Calculated properties

With r²SCAN, we obtain for GaAl2B2P4N (space group Imm2) (remark: doubtful) a directional harmonic mean hole mass ⟨1/mh*⟩⁻¹ of 0.411 m0. With HSE, we obtain for an ordered PbSe0.5Te0.5(100) slab (space group P4/nmm) (8.9 Å film) an electron affinity of 3.55 eV. With vdW-DF3-opt2, we obtain for neutral interstitial Ba in In2Ba3O5Se (space group P4/mmm) (33-atom cell, from the pure elements) (remark: doubtful: it includes the strain energy of another functional's geometry) a ΔEf of 4.59 eV. Calculations on a (10-10) film of Sc2MgB6 (about 14 Å thick ({11-20} on the underlying hexagonal axes), with Y for the outermost Sc) with r²SCAN yield a theoretical E_gap of 0.00 eV. Calculations on substitutional Pb on the Ag site (next to 5 Ag and 7 Au) in Ag5Au7 (space group C2/m) (1 in 15) with LDA (remark: doubtful: it includes the strain energy of another functional's geometry) yield a substitution energy E_sub of 0.58 eV. With r²SCAN, we obtain for a sheet of Si2Se (space group Cmcm) (1 layer) a theoretical Eg (direct) of 0.275 eV. Calculations on Nb substituting for Pt (site 5 of 5) in Pt5Se9Te (space group P1) (1 in 10) with r2SCAN-L (remark: doubtful: it includes the strain energy of another functional's geometry) yield a substitution energy E_sub of -0.71 eV. Calculations on the (110) surface of AuCuSi (space group F-43m) (6.1 Å film) with HSE yield a theoretical E_gap of 0.00 eV. With rev-vdW-DF2, we obtain for a sheet of MoTiS4 (space group Cm) (1 layer) a cleavage energy Ecl of 0.40 J/m2. Calculations on neutral antisite Zn on the Ag sublattice in Zn2AgMg (space group I-4m2) (32-atom cell) with r²SCAN yield a density of states within about 0.4 eV of the Fermi energy of 0.254 states/eV per atom. Calculations on a Sc2CSe(11-20) slab (space group R3m) (5.6 Å film) with GGA-PBEsol yield a surface energy σ of 0.82 J/m2. With GGA-PBEsol, we obtain for substitutional Zn on the Ni site (6-fold site) in CaCu5-type Ni5La (3.33% Zn) a unit cell dimension a of 4.929 Å, a c-axis length of 3.921 Å, a mean dopant–neighbour distance over the 6 closest atoms of 2.445 Å and a relative change in volume per atom of 0.654 %. With PET-OMAD-S (machine-learned potential), we obtain for Bi substituting for Se (site 3 of 4) in TaSe2 (space group P-6m2) (1 in 24) (remark: doubtful: it includes the strain energy of another functional's geometry) a substitution energy E_sub of 1.95 eV. Calculations on the (100) surface of CaTl2Br4 (space group C2/m) (18.3 Å film) with r2SCAN-L yield an electron affinity of 2.54 eV. With WC, we obtain for an In2ZnPd3(101) slab (space group P4/mmm) (12.0 Å film) (remark: doubtful: it includes the strain energy of another functional's geometry) a surface energy σ of 1.41 J/m2. With r²SCAN, we obtain for substitutional Al on the Zn site (site 1 of 2) in Zn2CdSe3 (space group P3m1) (1 in 8) a substitution energy E_sub of 0.98 eV.